Simulation summary

r²SCAN+rVV10 predicts that Li2OsBr6 [P-31m] has a distance to the convex hull of 3 meV/atom, an energy of cohesion of 3.19 eV/atom, a density ρ of 5.02 g/cm^3 and a DFT+SOC formation energy of -0.896 eV/atom.
r²SCAN+rVV10 shifted to the HSE06 gap predicts that RbInSb [C2/m] has a calculated absorption threshold measured from the band-gap energy of 0.28 eV, an E_onset (direct absorption, α = 10/μm) of 1.65 eV, an absorption coefficient at 589 nm from direct transitions of 26 per μm and a limiting efficiency of a 0.5-micrometre-thick solar cell based on the direct absorption spectrum of 10.6 %.
hybrid DFT (HSE06) gives LiCo2TeO6 [P1] a maximum absolute site-projected moment within Co spheres of 3.02 μ_B and a maximum absolute site-projected moment within O spheres of 0.13 μ_B.
r²SCAN+U gives LaUMoO6 [P-31c] a modulus of the Mo atomic spin moment with SO coupling of 1.67 μ_B.
r²SCAN+rVV10 predicts that C10H6O4N4 [Fmmm] has a me* of 1.60 m_e.
r²SCAN+rVV10 predicts that TeO2 [P-1] has a C44 of 30.7 GPa, a C55 of 31.0 GPa, a C66 of 27.0 GPa, a C14 of -5.0 GPa, a C15 of 6.9 GPa and a C16 of 7.7 GPa.
DFT (r2SCAN) gives NiSnS [P213] an unscreened plasma frequency of 0.50 eV, an rms band velocity at the Fermi level of 1.48 ×10⁵ m/s and a ρλ of 339 ×10⁻¹⁶ Ω m².
r²SCAN shifted to the HSE06 gap gives ordered Am2Zr1.5Ti0.5O7 [R-3m] an E_onset (direct absorption, α = 1/μm) of 3.10 eV, a calculated absorption threshold measured from the band-gap energy of 0.15 eV, an E_onset (direct absorption, α = 10/μm) of 3.24 eV, an absorption coefficient at 589 nm from direct transitions of 0.00 per μm and a limiting efficiency of a 0.5-micrometre-thick solar cell based on the direct absorption spectrum of 3.6 %.
r²SCAN+U+rVV10 predicts that Mn3(SeO3)4 [P-1] has an in-plane effective mass of holes of 7.4 m_e, a hole DOS effective mass of 4.5 m_e, a Nv at 300 K of 2.4e+20 per cm³, a separation of the two highest valence bands in the VBM spin channel of 0.11 eV and a depth of the opposite-spin valence-band top below the VBM of 1.18 eV.
DFT (r2SCAN) gives KTl3(CO3)4 [R32] a volume of 14 Å³ per atom.
DFT (r2SCAN) predicts that YCu11Si [C2/m] has an optical dielectric constant (real part, 633 nm) of -11 and an absorptive part ε2 of the complex permittivity for 633 nm light of 13.
r²SCAN shifted to the HSE06 gap predicts that Sr4Ce3PuN8 [R-3m] has an ordinary refractive index at 589 nm of 3.38 and a refractive index along the c axis at 589 nm of 2.86.
DFT (r2SCAN) gives Ca2Pd3AuIn2 [P3m1] an absorption cross section per unit volume of a small sphere in water from 400 to 700 nm of 33 μm²/μm³ and an absorption cross section per unit volume of a small sphere in water from 700 to 1350 nm of 4.3 μm²/μm³.
DFT (r2SCAN) predicts that Ti3Rh4Au [R-3m] has an unscreened plasma frequency of 2.82 eV, an rms band velocity at the Fermi level of 2.76 ×10⁵ m/s, a ρλ of 19.5 ×10⁻¹⁶ Ω m², a lowest free-carrier plasma energy of 2.60 eV, a largest intraband plasma frequency of 2.92 eV and an electrical resistivity times electron mean free path (ρ·λ) for transport along the best axis of 17.9 ×10⁻¹⁶ Ω m².
r²SCAN+rVV10 predicts that Y2SnSe [I41/amd] has a volume of 27 Å³ per atom.
DFT (r2SCAN) predicts that Ti3Mn2Au [P4/mmm] has a net spin moment of 0.0 μB/atom.
DFT (r2SCAN) gives FeRhPt14 [Amm2] an enthalpy of formation of -0.1 eV/atom.
r²SCAN+U+rVV10 shifted to the HSE06 gap predicts that ordered Rb1.5Na0.5MnBr4 [P-3m1] has an E_onset (direct absorption, α = 1/μm) of 4.86 eV, a calculated absorption threshold measured from the band-gap energy of 0.14 eV, an E_onset (direct absorption, α = 10/μm) of 5.51 eV, an absorption coefficient at 589 nm from direct transitions of 0.00 per μm and a limiting efficiency of a 0.5-micrometre-thick solar cell based on the direct absorption spectrum of 0.0 %.
r²SCAN+SOC gives Pb4(CO3)Cl6·H2O [P21/m] a SOC-induced valence-band spin splitting of 0.00 meV, a valence-band linear Rashba/Dresselhaus spin-splitting coefficient of 0.00 eV Å, a CB spin splitting of 0.00 meV and a linear spin-splitting coefficient of the conduction band of 0.00 eV Å.
r²SCAN+rVV10 predicts that Na3AgPu2Se6 [C2/m] has a modulus of the Pu atomic spin moment with SO coupling of 4.02 μ_B.
r²SCAN+rVV10 gives Rb2ZnSiTe4 [I-42m] an in-plane (ab) hole effective mass of 0.74 m_e and an effective hole mass along the crystallographic c axis of 0.91 m_e.
r²SCAN+rVV10 predicts that C3H10N2O5 [Pna21] has a calculated minimum vertical gap between the valence and conduction bands of 4.52 eV.
r²SCAN shifted to the HSE06 gap predicts that CsFeInH6 [P312] has a long-wavelength refractive index of 2.00, a high-frequency relative permittivity of 3.99, a refractive index at a wavelength of 589 nm of 2.07, a static electronic birefringence of 0.181, a birefringence at 589 nm of 0.225 and an Abbe number Vd of 16.
DFT (r2SCAN) gives La3Co4Ge4 [I-43m] (remark: metallic, and in good metals electrons carry most of the heat) a B/G ratio of 1.77, a longitudinal acoustic velocity of 4.71 km s⁻¹, a vt of 2.68 km s⁻¹, a vm of 2.98 km s⁻¹, a Debye temperature of 334 K and a minimum lattice thermal conductivity κ_min of 0.79 W m⁻¹ K⁻¹.